Compound	Symmetry	Case	Theory	γ_surf [J m⁻²]
CsAlTe2	I4/mcm	(301) surface	r2SCAN+rVV10	0.3
Mg6AuIn3	#123	(111) slab	r2SCAN meta-GGA	0.7
La3AgSnSe7	#173	(10-12) slab	r2SCAN+rVV10	0.7
Na2ZrO3 (sodium zirconate)	#15	(131) slab	r2SCAN meta-GGA	0.7
InNbTeO5(TeO3)	Pca21	(100) surface	r2SCAN+rVV10	1.2
CaZn2Sb2	#164	(10-12) slab	r2SCAN+rVV10	0.6
Nb5V2	#139	(102) slab	r2SCAN meta-GGA	2.4
Ag8MnSn3Te4S8	#42	(111) slab	r2SCAN+rVV10	0.5